{"formula": "MoFe4", "sg": "I4/mmm", "case": "(001) surface, 14.5 Å film", "xc": "EAM (force field)", "surface formation energy [J/m2]": 1.6}